DFT results

## tetragonal Sr-Mg-Al compound SrMg<sub>6</sub>Al<sub>2</sub> [P4/mmm], +1.5% isotropic strain within the (001) plane
TM results
average volume per atom: 23.8 Å³/atom

## tetragonal La-Y-Li-Au compound La<sub>2</sub>Y<sub>4</sub>Li<sub>5</sub>Au [I4/mmm]
DFT-PBEsol results
average volume per atom: 24.9 Å³/atom

## hexagonal vanadium cobalt boride (VCo<sub>3</sub>B<sub>2</sub>) [P6/mmm]
SevenNet-l3i5 (machine-learned potential) results
average volume per atom: 9.3 Å³/atom

## orthorhombic niobium molybdenum oxide (Nb<sub>2</sub>MoO<sub>8</sub>) [Cmm2]
DFT-HSE06 results
average volume per atom: 13.8 Å³/atom

## LiNbPt2 [P4/mmm]
SCAN+rVV10 results
average volume per atom: 13.9 Å³/atom

## stannite Cu2HgSnTe4, +3% biaxial strain in the (100) plane
DFT-r2SCAN results
average volume per atom: 30.9 Å³/atom

## orthorhombic Ag-In-Ga-Sn compound Ag<sub>2</sub>In<sub>2</sub>GaSn<sub>3</sub> [C222], -1% isotropic strain within the (100) plane
PET-OMat-S (machine-learned potential) results
remark: doubtful: it relaxed to a cell whose proportions differ from the given one's by over 8%
average volume per atom: 23.9 Å³/atom

## hexagonal Sr-Pd-Cu-Zn compound Sr<sub>4</sub>PdCuZn<sub>2</sub> [P-6]
PET-OMat-S (machine-learned potential) results
average volume per atom: 34.1 Å³/atom